HfO2 (amorphous, initially bare) after 2-for-1 substitution of Cl for O at 2.5 O sites per square nanometer, in-plane supercell area: 1.20 nm2 by r2SCAN+rVV10 (remark: a rebuilt layer, which a real surface needn't reach; from a provisional projection; one patch of a glass that a learned potential made) => average Cl–Hf ICOHP of added Cl bonded to 2 Hf -3.40 eV, mean Cl-Hf bond order (ICOBI) for added Cl bonded to 2 Hf 0.51